Simulation summary

Compound & Symmetry & Case & Theory & Remark & Result \\
\hline
Li₄PH & C2/c & point defect C_P, 1/4 substitution & PBEsol & - & net spin magnetic moment per cell 0.999 μB; highest spin magnetic moment among all atomic sites 0.314 μB \\
CoFe(001) slab & Imma & 11.9 Å thick layer & PBE & - & DOS near E_F (about ±0.2 eV) 0.724 states/eV per atom; spin polarization around the Fermi energy -56.35 %; highest spin magnetic moment among all atomic sites 2.836 μB \\
Ta2NbC3 & Immm & (001) surface, 9.4 Å film & PBEsol & - & surface energy 3.68 J/m2 \\
ThCr2Si2-type BaRu₂As₂ & - & point defect Ge_As, 1/10 substitution & PBE & - & DOS near E_F (about ±0.4 eV) 0.420 states/eV per atom \\
NbSnS₃Se & P3m1 & point defect V_Se×, 24-atom supercell, elemental reference states & optB88-vdW & doubtful: it includes the strain energy of another functional's geometry & ΔE_f 2.18 eV \\
SnSi₄C₃Ge₂ & R3m & point defect P_Ge (site 1 of 2), 1/8 substitution & PBE & - & a-axis lattice constant 3.492 Å; unit cell dimension c 44.24 Å; average distance from the dopant site to its 4 nearest neighbors 2.257 Å; change in average atomic volume -1.123 % \\
Chevrel-phase Mo₆InSe₈ & - & - & PBEsol & - & DOS near E_F (about ±0.4 eV) 0.542 states/eV per atom \\
B₁₂Ge₂C & Cm & - & MACE-MPA-0 (machine-learned potential) & - & K_0 130 GPa \\
Ba2HF3 & R3m & Se substituting for F (site 3 of 3), 1 in 12 & PBEsol+D3(BJ) & doubtful: it includes the strain energy of another functional's geometry & substitution energy E_sub 6.53 eV \\
ZrSn₂S₆ & C2/m & - & GLLB-SC & - & effective mass of electrons 0.81 m₀ \\
ordered HfSi₁.₅Ge₀.₅N₄ & Cm & - & PBE & doubtful: it includes the strain energy of another functional's geometry & mixing energy relative to HfGe₂N₄ and HfSi₂N₄ in the R3m structure 16.14 meV per atom \\
NaTiO₂ & R3m & point defect Co_Ti, 1/7 substitution & PBEsol & - & DOS near E_F (about ±0.4 eV) 0.384 states/eV per atom; spin polarization around the Fermi energy 20.55 %; net spin magnetic moment per cell 5.771 μB; highest spin magnetic moment among all atomic sites 2.012 μB \\
Al₄BAs₅ & Cm & point defect V_Al× (site 4 of 4), cell size N_atoms = 30 & r2SCAN & - & mean outward displacement of first-shell atoms from the defect site -0.212 Å; largest displacement magnitude among host-lattice atoms 0.246 Å \\
GeSi₂N₄(010) slab & P2₁/m & 7.4 Å thick layer & PBEsol & - & surface energy 2.63 J/m2 \\
Mg₂CdC₃N₆ & C2/m & - & PBEsol & - & ε(0) 9.7 \\
bcc Mo(110) slab & - & 6.7 Å thick layer & r2SCAN & - & DOS near E_F (about ±0.2 eV) 0.917 states/eV per atom \\